Computed values

At the DFT (PBEsol) level, La4RhAu2In (R-3m) (at 1.5 GPa) shows a near-Fermi-level density of states (DOS, window half-width ≈ 0.2 eV) of 0.717 states/eV per atom.
According to DFT-LDA, monoclinic MnGeSe₄ (P2/m) (ferromagnetic (010) sheets with alternating magnetization) (remark: doubtful: it includes the strain energy of another functional's geometry) has an energy referenced to the solution from a ferromagnetic initial guess of 59.43 meV per Mn atom.
According to MACE-MPA-0+D3(BJ) (machine-learned potential), monoclinic Ge₂S₃Se (Cm) has a volume of 26.1 Å3/atom.
According to PBEsol+SOC, tetragonal cesium rubidium manganese oxide (CsRb₂MnO₄) (I4̄) has a maximum site-projected spin moment of 1.575 Bohr magnetons and a magnitude of the largest atomic orbital magnetic moment of 0.034 Bohr magnetons.
According to r²SCAN+D3(BJ), monoclinic C₅H₄Br₂OS₂ (C2/c) has a formation energy from the elements of -0.21 eV/atom.
At the PET-OMAD-S (machine-learned potential) level, rhombohedral BiCs₆SbTe₆ (R3m) shows a volume of 45.5 Å3/atom.
According to PET-MAD-S 1.6 (machine-learned potential), orthorhombic Nb-Mo-Fe-Ni compound Nb₈Mo₆FeNi (Fmmm) (under an applied pressure of 9 GPa) has a volume of 15.4 Å3/atom.
According to DFT (PBEsol), orthorhombic vanadium aluminum nitride (V₃AlN) (Cmcm) has a near-Fermi-level density of states (DOS, window half-width ≈ 0.2 eV) of 0.847 states/eV per atom.
At the r2SCAN meta-GGA level, monoclinic Co-Ni-Cu compound Co₃Ni₃Cu (Cm) shows a magnetization M of 1.08 μB per atom.
According to CAM-B3LYP, CaFeAs2O6 (R3) has a threshold energy for strong absorption (10 per micrometer) of 4.463 eV, a R(589 nm) of 10.09 %, a real refractive index (589 nm) of 1.931, an extinction coefficient κ (λ = 589 nm) of 0.000, a real refractive index (193 nm) of 1.638 and an extinction coefficient κ (λ = 193 nm) of 0.361.
At the DFT (PBEsol) level, orthorhombic HgCd₂S₂Se (Imm2) shows a formation energy from the elements of -0.46 eV/atom.
According to HSE06+D3(BJ), monoclinic C₈H₈Br₄ (P2₁/c) (under an applied pressure of 1.5 GPa) has a lowest optical phonon frequency at Γ (imaginary shown as negative) of 34.61 1/cm.